Calculated properties

LAK on r2SCAN geometries gives an O atom (bonded to 2 In and 2 Zn; 3.85 Å from the defect) at interstitial H (charge +1; as a hydroxyl; nearest metals Zn at 2.2 Å, Zn at 2.5 Å, In at 2.7 Å, In at 2.8 Å and Zn at 2.8 Å) in amorphous In-Zn mixed oxide with a molar In-to-Zn ratio of 1:3 (remark: such values missed their lab check; a learned potential made the glass) a quadrupole coupling C_Q of ¹⁷O of -2.01 MHz.